[RPBE] hcp Ru (112̄2)[11̄00] symmetric tilt grain boundary containing Mg, solute concentration at the boundary of 1 atom/0.95 nm² (remark: only its sign in r2SCAN was checked against measurements): Rice-Wang change in the work of separation per solute atom (negative if embrittling) (solute left where the cleavage finds it) = -1.30 eV
[PBEsol on HSE06 geometries] wurtzite AlN [No. 186], Li–Y complex (Li_Al–Y_Al), charge -1, spin 1/2, about Cs symmetry, nucleus: Al with 4 N at 1.84 to 1.91 Å, 1.84 Å from the atom with the most spin, mean of 2 alike: quadrupole coupling eQVzz/h of ²⁷Al = 4.88 MHz, net spin on the atom (in its Voronoi cell) = 0.000 electrons
[r²SCAN] TiAl₃ [No. 139], Ar interstitial migration, stable configuration: substitutional Ar plus the Al it ejects, evaluated at the highest-energy saddle for three-dimensional diffusion, 3 Al and 2 Ti around Ar, host Al shifted out of lattice positions: vibrational energy ħω of Ar in the fixed host (lower of two modes across the path) = 34 meV, vibrational energy ħω of Ar in the fixed host (higher of two modes across the path) = 40 meV
[LAK on r²SCAN geometries] amorphous gallium-zinc oxide (2:1 Ga:Zn), Zn atom (bonded to 4 O; 2.21 Å from the defect) at interstitial H (charge -1; as a hydroxyl; nearest metals Zn at 2.2 Å, Zn at 2.5 Å, Ga at 2.5 Å, Ga at 2.7 Å and Ga at 2.7 Å) (remark: such values missed their lab check; a learned potential made the glass; the structure isn't a minimum in HSE06; metals trap two of the electrons; includes a lasting rearrangement of the glass): quadrupole coupling C_Q of ⁶⁷Zn = 25.9 MHz
[HSE06 on r²SCAN geometries] amorphous InGaZnO_x (In/Ga/Zn molar ratio 1/4/1), H atom (of a hydroxyl; nearest O at 0.967 and 2.57 Å; its O has Ga at 1.93 Å (which has 5 O), In at 2.30 Å (6 O)) at interstitial H (charge +1; as a hydroxyl; nearest metals Ga at 2.4 Å, In at 2.8 Å, Ga at 2.8 Å, Ga at 3.0 Å and In at 3.1 Å) (remark: such values missed their lab check, which had only other elements; a learned potential made the glass): quadrupole coupling C_Q of ²H = 0.301 MHz, field-gradient asymmetry η = 0.07
[r²SCAN + T-matrix and Boltzmann transport] β-Si₃N₄, substitutional Pb impurity at the Si site, charge state 0, defect concentration 1×10²⁰ cm⁻³, T = 300 K, within the RTA (remark: this method missed its lab check; this method makes the pure crystal's conductivity far too high): phonon frequency (below which 50% of the heat is carried) = 5.7 THz, phonon mean free path (below which 50% of the heat is carried) = 39 nm
[ωB97M-V/SMD//B3LYP-D4] Si–O bond cleavage by aqueous HF₂⁻ in the low-k organosilicate cluster model Si(CH₃)F₂-OSiH₃, 3 additional explicit water molecules, 1 M etchant, associative mechanism (remark: this method missed its lab check; the vibrations don't confirm a saddle): gas-phase electronic part of the Gibbs energy barrier at 25 °C = -64.6 kJ/mol, continuum solvation part of the Gibbs energy barrier at 25 °C = 50.2 kJ/mol, zero-point part of the Gibbs energy barrier at 25 °C = 10.7 kJ/mol, thermal enthalpy part of the Gibbs energy barrier at 25 °C = 0.8 kJ/mol, entropic (-TΔS) part of the Gibbs energy barrier at 25 °C = 52.0 kJ/mol
[r²SCAN+rVV10] 5-atom Nb cluster on bare Ti-terminated TiN(111), lowest total energy among the structures sampled, no cluster-surface reaction (remark: this method missed its lab check; the program warned about an electronic state; the slab's magnetism may be an artefact): binding energy per atom against isolated adatoms (positive if bound) = 0.61 eV, energy to detach one atom as an isolated adatom = 0.77 eV
[r²SCAN on HSE06 geometries] alpha-Al₂O₃ [No. 167], Ga–La complex (Ga_Al–La_Al), charge +2, spin 1, about C1 symmetry, nucleus: La with 10 O at 2.14 to 3.01 Å, part of the defect, 4.19 Å from the atom with the most spin (remark: the isotropic part lacks core polarization): isotropic ¹³⁹La hyperfine coupling a = 57.4 MHz, axial ¹³⁹La hyperfine coupling b (A∥ = a + 2b) = 22.2 MHz
[r²SCAN] Hf₀.₅Zr₀.₅O₂ in the orthorhombic Pbcn structure with 3.12% Ca and 6.25% Ta substitution on the cation sublattice, relaxed lattice parameters and positions (zero stress), one Zr₁₅Hf₁₄Ta₂CaO₆₄ SQS, no configurational averaging (remark: not checked against measurements): shortest edge of the pseudocubic cell = 4.940 Å, middle edge of the pseudocubic cell = 5.232 Å, longest edge of the pseudocubic cell = 5.744 Å
[HSE06-D3(BJ)//r²SCAN+rVV10] (110) ZnF₂ surface, ligand transfer F* + AlCl3 → Cl* + AlFCl2, which hands Cl to a top Zn atom (originally bonded to 5 F), surface area of 1.65 nm² per cell (remark: not checked against measurements): adsorption energy before reaction (negative if bound) = -2.73 eV, reaction energy (from the separated reactants to the separated products) = -0.45 eV
[ωB97M-V/C-PCM//B3LYP-D4] the aqueous cleavage of the Ti-O bond of Ti(OH)3-OTi(OH)3 (a cluster model of TiO2) by F⁻, 2 further explicit waters, etchant at 1 mol/L, a path on which the metal first binds the new group (remark: this method missed its lab check; the change with temperature is unreliable; the metal has fewer neighbors than in many solids, so may react far more easily than its film; the metal may hold too few waters; ωB97M-V's barriers on metals are below measured ones; forms with a further bridge, which can be much lower, were left out): log10 of the Eyring rate per bond in s⁻¹ (80 °C, 1 mol/L of etchant) = 7.4